First-principles data

Formula & Space group & Case & Functional & Remark & Result \\
\hline
GeZr2C3 & P3m1, No. 156 & - & MACE-MPA-0 (machine-learned potential) & - & energy of formation 0.06 eV/atom \\
Ni3Sn4 & C2/m, No. 12 & +3.6% shear strain between [010] and [100] & PBEsol & - & lowest optical phonon at the zone centre (negative if imaginary) 95.73 cm⁻¹ \\
WRu2Ni & P4/mmm & on the lattice of NbRu2Ni & r²SCAN+rVV10 & - & density of states within about 0.2 eV of the Fermi level 0.549 states/eV per atom; mean Fermi velocity 4.827 10⁵ m/s; largest spin moment on one atom 0.000 μB \\
TiTaW4 & Cmmm, No. 65 & - & optB86b-vdW & - & energy of formation -0.09 eV/atom \\
IrCo3Si4 & R3, No. 146 & - & PBEsol & - & bulk modulus 248 GPa \\
double perovskite Ba2LuNbO6 & - & - & r2SCAN & - & volume 14.7 Å³/atom \\
Ag8TeSe3 & P1 & - & PBEsol & - & bulk modulus 68 GPa \\
ZnO & P6_3mc, No. 186 & -0.5% biaxial strain in the (11-20) plane & PBEsol & - & lowest optical phonon at the zone centre (negative if imaginary) 29.53 cm⁻¹ \\
Lu4Si3GeO14 & Pm & - & PBEsol & - & volume 12.4 Å³/atom \\
InAl2NAs2 & Cm, No. 8 & - & PET-OMat-S (machine-learned potential) & - & volume 19.8 Å³/atom \\
FeCo4Ge3 & P4/mmm, No. 123 & - & PBEsol & without LO-TO splitting & top optical phonon 249 cm-1 \\
AgNi4Zn5 & P4/mmm, No. 123 & - & MACE-MPA-0 (machine-learned potential) & - & elastic constant C44 75.26 GPa; Poisson's ratio (Hill average) 0.375; longitudinal speed of sound in a polycrystal 4.352 km/s; transverse speed of sound in a polycrystal 1.946 km/s; elastic Debye temperature 278.9 K \\
K2PdCl3Br & Amm2, No. 38 & - & HSE06 & - & volume 31.5 Å³/atom \\
Mo3WO12 & P1 & - & r2SCAN & - & lowest optical phonon at the zone centre (negative if imaginary) 67.55 cm⁻¹; mean electronic relative permittivity 5.421; long-wavelength refractive index (mean over directions) 2.328 \\
YZrAu2Ge2 & P3m1, No. 156 & - & MACE-MPA-0 (machine-learned potential) & - & elastic constant C44 58.95 GPa; Poisson's ratio (Hill average) 0.314; longitudinal speed of sound in a polycrystal 3.852 km/s; transverse speed of sound in a polycrystal 2.005 km/s; elastic Debye temperature 245.3 K \\
Ba2CaH6 & Fm-3m, No. 225 & - & optB88-vdW & - & energy of formation -0.59 eV/atom \\